Calculations on Cr$_{2}$AuHS$_{4}$ (space group #187) with DFT (r2SCAN) yield an Au-site V$_{zz}$ of -47.4 ×10²¹ V/m², a gold electric field gradient (EFG) asymmetry parameter of 0.00, an Au quadrupolar coupling constant C$_{Q}$ (absolute value) of 628 MHz and a max. NQR freq. (Au) of 314 MHz.

Calculations on Al$_{2}$Ni$_{9}$Sb (space group #123) with r²SCAN + SOC yield a magnetocrystalline anisotropy constant of -0.10 MJ/m³ and a MAE of -0.011 meV per magnetic atom.

Calculations on holes in MgAl2Si6O16 (space group P1) with r²SCAN + SOC (remark: The holes are so heavy that they may hop rather than move in bands, which the calculation assumes) yield a (PF/τ)_max (300 K) of 2.9 ×10¹⁰ W/(m K² s) and a (PF/τ)_max (600 K) of 2.9 ×10¹⁰ W/(m K² s).

Calculations on AlCo$_{6}$Ge (space group #123) with r²SCAN + SOC yield a magnetocrystalline anisotropy constant of -0.042 MJ/m³ and a MAE of -0.0041 meV per magnetic atom.

With DFT (r2SCAN), we obtain for Ti5PtSb3 (space group P63/mcm) a Pt-site V$_{zz}$ of -14.0 ×10²¹ V/m² and a platinum electric field gradient (EFG) asymmetry parameter of 0.00.

With DFT (r2SCAN), we obtain for BaSc$_{3}$B$_{4}$O$_{12}$ (space group #155) a normalized first moment of the occupied O 2p projected density of states about the VBM of -2.59 eV.

With hybrid DFT (HSE06), we obtain for carbon at the nitrogen position (CN) in a-Si$_{2}$N$_{2}$O (mean over sites) (remark: this method failed its lab check in oxides; a learned potential made the glass; often metastable) a transition level ε(2+/+) measured from the VBM of -0.25 eV and a transition level ε(2+/+) measured down from the CBM of 4.93 eV.

Calculations on NaCl-type LiI with SCAN yield a TO phonon wavenumber at the Brillouin zone centre of 124 1/cm. Experiment gives LiI (Fm-3m) a zone-centre TO phonon of 144 cm⁻¹ (NaCl structure).

Calculations on OsMg$_{2}$RaH$_{8}$ (space group #131) with DFT (r2SCAN) yield an Os-site V$_{zz}$ of -16.6 ×10²¹ V/m², an osmium electric field gradient (EFG) asymmetry parameter of 0.00, an Os quadrupolar coupling constant C$_{Q}$ (absolute value) of 345 MHz and a max. NQR freq. (Os) of 173 MHz.

With r²SCAN+rVV10 with dielectric-dependent hybrid r²SCAN band edges, we obtain for the tetragonal AgInSe$_{2}$(101)/tetragonal ZnSnAs$_{2}$(101) interface, fit 2 (remark: this method missed its lab check) a hole barrier from AgInSe$_{2}$ into ZnSnAs$_{2}$ of -0.49 eV and an electron barrier from ZnSnAs$_{2}$ into AgInSe$_{2}$ of -0.07 eV.

With DFT (r2SCAN), we obtain for RhAlO$_{2}$ (space group #166) a Curie point of 63 K.

Calculations on La8CoNi2Rh (space group P2/m) with DFT (r2SCAN) yield a Co-site V$_{zz}$ of -6.13 ×10²¹ V/m², a cobalt electric field gradient (EFG) asymmetry parameter of 0.83, a Co quadrupolar coupling constant C$_{Q}$ (absolute value) of 62.2 MHz, a max. NQR freq. (Co) of 12.3 MHz, a Ni-site V$_{zz}$ of -8.01 ×10²¹ V/m² and a nickel electric field gradient (EFG) asymmetry parameter of 0.62.